DFT results

Crystal  Case  Functional  Remark  Closest Rh···Rh contact within the cluster [Å]  Shortest adsorbate–O(surface) distance [Å]  net Bader charge of the cluster [e]  Hirshfeld-partitioned net spin moment on the supported cluster [Bohr magnetons]  Cluster adhesion energy referenced to the unrelaxed gas-phase cluster in its supported shape (positive means bound) [eV]
a 3-atom Rh cluster on TiN(111), with a full layer of O in the places of the next N, and H on one O in three  lowest flat-lying form  r2SCAN+rVV10  its magnetic state differs between methods; an idealized termination  2.38  2.11  0.39  4.9  2.37